We ran PBE on monoclinic Ni₂WTiSi₄ (space group P2/m) and found that its shortest Ni–neighbor distance in the first coordination shell is 2.347 angstrom and its first-shell Ni bond distance (max.) is 2.471 angstrom.
When Ni3Sn2Sb2 (space group C2/m) is calculated with PBEsol, the shortest Ni–neighbor distance in the first coordination shell is 2.523 angstrom and the first-shell Ni bond distance (max.) is 2.771 angstrom.
We ran PBEsol on monoclinic NiCoZr₂Si₄ (space group Pm) and found that its shortest Ni–neighbor distance in the first coordination shell is 2.282 angstrom and its first-shell Ni bond distance (max.) is 2.608 angstrom.
When PdNi3Ge2Si2 (space group Pm) is calculated with PBE, the shortest Ni–neighbor distance in the first coordination shell is 2.316 angstrom and the first-shell Ni bond distance (max.) is 2.835 angstrom.
When monoclinic PdNiLi₄As₄ (space group C2/m) is calculated with PBEsol, the shortest Ni–neighbor distance in the first coordination shell is 2.371 angstrom and the first-shell Ni bond distance (max.) is 2.742 angstrom.
We ran PBEsol on monoclinic PdNiSi₂ (space group P2₁) and found that its shortest Ni–neighbor distance in the first coordination shell is 2.393 angstrom and its first-shell Ni bond distance (max.) is 2.795 angstrom.
When monoclinic Cu₅Ni (space group C2/m) is calculated with PBEsol, the shortest Ni–neighbor distance in the first coordination shell is 2.498 angstrom and the first-shell Ni bond distance (max.) is 2.515 angstrom.